Computed values

compound; space group; method; formation enthalpy [eV per atom]
BiTiRuO6; P312; r2SCAN; -1.9